[PBEsol] Ca2TiRh3 (R-3m), +2.4% biaxial strain in the (11-20) plane: near-Fermi-level density of states (DOS, window half-width ≈ 0.2 eV) = 0.864 states/eV per atom, E_strain = 12.19 meV/atom, mean in-plane stress σ∥ (positive = tensile) = 4.646 GPa